Computed values

Q: What does r²SCAN+rVV10 give for Sr2BiTe (Cmcm)?
A: The Bader volume averaged over Sr sites is 21.3 Å³, the Bader volume averaged over Bi sites is 50.5 Å³ and the Bader volume averaged over Te sites is 53.9 Å³.

Task: estimate the r²SCAN result for As1 P2 Pd3 Sr2 (Immm).
Answer: Bader volume averaged over Sr sites 17.7 Å³, Bader volume averaged over Pd sites 20.3 Å³, Bader volume averaged over As sites 20.8 Å³ and Bader volume averaged over P sites 20.6 Å³

Q: What does r²SCAN give for Y2Pd4ZnSn3 (P-4m2)?
A: The Bader volume averaged over Y sites is 17.3 Å³, the Bader volume averaged over Pd sites is 22.5 Å³, the Bader volume averaged over Zn sites is 15.6 Å³ and the Bader volume averaged over Sn sites is 22.3 Å³.

Q: What does r²SCAN give for Fe1 Ge1 La4 (P-1)?
A: The Bader volume averaged over La sites is 30.2 Å³, the Bader volume averaged over Fe sites is 24.2 Å³ and the Bader volume averaged over Ge sites is 34.2 Å³.

Q: What does r²SCAN give for TiNbVMo (F-43m)?
A: The Bader volume averaged over Ti sites is 11.1 Å³, the Bader volume averaged over Nb sites is 17.6 Å³, the Bader volume averaged over V sites is 14.0 Å³ and the Bader volume averaged over Mo sites is 22.2 Å³.

Task: estimate the r²SCAN result for Li2MnN2 (P-3m1).
Answer: Bader volume averaged over Li sites 2.8 Å³, Bader volume averaged over Mn sites 7.5 Å³ and Bader volume averaged over N sites 14.1 Å³

Task: estimate the r²SCAN result for Cr2 Ge1 S6 Tl2 (C2/m).
Answer: Bader volume averaged over Tl sites 29.7 Å³, Bader volume averaged over Cr sites 9.7 Å³, Bader volume averaged over Ge sites 10.8 Å³ and Bader volume averaged over S sites 24.8 Å³

Q: What does r²SCAN give for CaLaSn6 (P4/mmm)?
A: The Bader volume averaged over Ca sites is 14.4 Å³, the Bader volume averaged over La sites is 23.1 Å³ and the Bader volume averaged over Sn sites is 29.9 Å³.

Q: What does r²SCAN give for ZrNbMo2 (P4/mmm)?
A: The Bader volume averaged over Zr sites is 14.6 Å³, the Bader volume averaged over Nb sites is 15.4 Å³ and the Bader volume averaged over Mo sites is 20.2 Å³.

Q: What does r²SCAN give for Ge1 Rh1 Ti1 (P-62m)?
A: The Bader volume averaged over Ti sites is 10.5 Å³, the Bader volume averaged over Rh sites is 18.3 Å³ and the Bader volume averaged over Ge sites is 16.4 Å³.

Task: estimate the r²SCAN result for Zn2Al2Sn (I4/mmm).
Answer: Bader volume averaged over Zn sites 19.9 Å³, Bader volume averaged over Al sites 13.8 Å³ and Bader volume averaged over Sn sites 25.1 Å³

Task: estimate the r²SCAN+rVV10 result for C2H6ClCuN7 (P21/c).
Answer: Bader volume averaged over Cu sites 9.9 Å³, Bader volume averaged over C sites 8.2 Å³, Bader volume averaged over N sites 13.3 Å³, Bader volume averaged over H sites 5.0 Å³ and Bader volume averaged over Cl sites 26.5 Å³

Task: estimate the r²SCAN result for RhPt (I41/amd).
Answer: Bader volume averaged over Rh sites 13.5 Å³ and Bader volume averaged over Pt sites 15.5 Å³

Task: estimate the r²SCAN result for As4 Hf2 Ni3 Pd1 Ti1 (Pm).
Answer: Bader volume averaged over Hf sites 13.5 Å³, Bader volume averaged over Ti sites 10.4 Å³, Bader volume averaged over Ni sites 12.7 Å³, Bader volume averaged over Pd sites 17.7 Å³ and Bader volume averaged over As sites 20.4 Å³

Task: estimate the r²SCAN+rVV10 result for Bi2 In3 (C2/c).
Answer: Bader volume averaged over In sites 27.3 Å³ and Bader volume averaged over Bi sites 35.6 Å³

Q: What does r²SCAN+rVV10 give for Fr2AgNbS4 (Fddd)?
A: The Bader volume averaged over Fr sites is 43.2 Å³, the Bader volume averaged over Ag sites is 22.0 Å³, the Bader volume averaged over Nb sites is 13.9 Å³ and the Bader volume averaged over S sites is 34.9 Å³.

Q: What does r²SCAN give for Cu1 Sc2 (Cmcm)?
A: The Bader volume averaged over Sc sites is 14.9 Å³ and the Bader volume averaged over Cu sites is 26.0 Å³.

Task: estimate the r²SCAN result for Ti6ON (P-31c).
Answer: Bader volume averaged over Ti sites 14.6 Å³, Bader volume averaged over O sites 9.9 Å³ and Bader volume averaged over N sites 11.4 Å³

Q: What does r²SCAN give for NaMgAlH6 (P42nm)?
A: The Bader volume averaged over Na sites is 8.5 Å³, the Bader volume averaged over Mg sites is 6.1 Å³, the Bader volume averaged over Al sites is 4.7 Å³ and the Bader volume averaged over H sites is 11.9 Å³.

Q: What does r²SCAN+rVV10 give for Er1 S2 Tl1 (R-3m)?
A: The Bader volume averaged over Tl sites is 28.9 Å³, the Bader volume averaged over Er sites is 14.8 Å³ and the Bader volume averaged over S sites is 28.4 Å³.

Task: estimate the r²SCAN+rVV10 result for Zn4MnTe5 (P3m1).
Answer: Bader volume averaged over Zn sites 16.9 Å³, Bader volume averaged over Mn sites 16.9 Å³ and Bader volume averaged over Te sites 40.5 Å³

Task: estimate the r²SCAN result for Al2 Sr3 Zn2 (Pbcm).
Answer: Bader volume averaged over Sr sites 22.5 Å³, Bader volume averaged over Zn sites 29.6 Å³ and Bader volume averaged over Al sites 35.1 Å³

Task: estimate the r²SCAN+U result for ordered Ba0.5Sr0.5NiO3 (P-6m2).
Answer: Bader volume averaged over Ba sites 21.6 Å³, Bader volume averaged over Sr sites 17.3 Å³, Bader volume averaged over Ni sites 6.5 Å³ and Bader volume averaged over O sites 12.4 Å³

Q: What does r²SCAN+rVV10 give for CsCdScSe3 (P21/m)?
A: The Bader volume averaged over Cs sites is 37.6 Å³, the Bader volume averaged over Cd sites is 19.4 Å³, the Bader volume averaged over Sc sites is 11.2 Å³ and the Bader volume averaged over Se sites is 36.0 Å³.

Task: estimate the r²SCAN result for Ag3 S8 Zr3 (R-3m).
Answer: Bader volume averaged over Ag sites 20.5 Å³, Bader volume averaged over Zr sites 12.6 Å³ and Bader volume averaged over S sites 26.7 Å³

Q: What does r²SCAN give for Cu1 Ge1 Ni4 (C2/m)?
A: The Bader volume averaged over Ni sites is 10.7 Å³, the Bader volume averaged over Cu sites is 10.5 Å³ and the Bader volume averaged over Ge sites is 12.5 Å³.

Task: estimate the r²SCAN result for La3Cu4Zn4 (Immm).
Answer: Bader volume averaged over La sites 22.7 Å³, Bader volume averaged over Cu sites 18.9 Å³ and Bader volume averaged over Zn sites 17.7 Å³

Q: What does r²SCAN give for CaBi2TeO8 (Cmmm)?
A: The Bader volume averaged over Ca sites is 12.0 Å³, the Bader volume averaged over Bi sites is 15.6 Å³, the Bader volume averaged over Te sites is 8.9 Å³ and the Bader volume averaged over O sites is 14.8 Å³.

Q: What does r²SCAN give for Cr1 Nb2 (I4/mmm)?
A: The Bader volume averaged over Nb sites is 16.8 Å³ and the Bader volume averaged over Cr sites is 14.1 Å³.

Q: What does r²SCAN+U give for Al1 Fe1 Ir1 O6 (P-31c)?
A: The Bader volume averaged over Fe sites is 7.8 Å³, the Bader volume averaged over Al sites is 3.1 Å³, the Bader volume averaged over Ir sites is 10.4 Å³ and the Bader volume averaged over O sites is 11.4 Å³.

Q: What does r²SCAN+rVV10 give for Au2 La6 N1 S1 (P2_1/c)?
A: The Bader volume averaged over La sites is 26.5 Å³, the Bader volume averaged over Au sites is 38.1 Å³, the Bader volume averaged over N sites is 15.6 Å³ and the Bader volume averaged over S sites is 26.1 Å³.

Task: estimate the r²SCAN result for La1 Mg15 (P-6m2).
Answer: Bader volume averaged over La sites 52.9 Å³ and Bader volume averaged over Mg sites 22.2 Å³